{"formula": "Co3PtGeSi3", "sg": "R3", "xc": "PW91", "average DOS within approximately ±0.2 eV of the Fermi level [states/eV per atom]": 0.461}
{"formula": "ordered InP0.25As0.25Sb0.5", "sg": "R3m, #160", "case": "biaxially strained by -1% in the (0001) plane", "xc": "PBE", "remark": "doubtful", "average DOS within approximately ±0.2 eV of the Fermi level [states/eV per atom]": 0.048}
{"formula": "NbN (niobium mononitride)", "sg": "P6_3/mmc, #194", "case": "lattice parameters set to HfN values", "xc": "PBEsol", "average DOS within approximately ±0.2 eV of the Fermi level [states/eV per atom]": 0.311}
{"formula": "RuPdPtNi", "sg": "Pmmm, #47", "xc": "vdW-DF-cx", "average DOS within approximately ±0.2 eV of the Fermi level [states/eV per atom]": 1.529, "average Fermi velocity [10⁵ m/s]": 2.946}
{"formula": "V2WCN2", "sg": "Pm, #6", "case": "lattice parameters set to Ta2WCN2 values", "xc": "SCAN", "average DOS within approximately ±0.2 eV of the Fermi level [states/eV per atom]": 0.324}
{"formula": "Hf2TaS3Se3", "sg": "P3m1, #156", "xc": "r²SCAN+rVV10", "average DOS within approximately ±0.2 eV of the Fermi level [states/eV per atom]": 0.277}
{"formula": "Re2AgGa", "sg": "P4/mmm", "xc": "PBE", "average DOS within approximately ±0.2 eV of the Fermi level [states/eV per atom]": 0.880, "average Fermi velocity [10⁵ m/s]": 4.386}
{"formula": "fluorite-type CoSi2", "sg": "Fm-3m", "case": "-1.5% biaxial strain in the (111) plane", "xc": "rSCAN", "average DOS within approximately ±0.2 eV of the Fermi level [states/eV per atom]": 0.315, "average Fermi velocity [10⁵ m/s]": 8.023}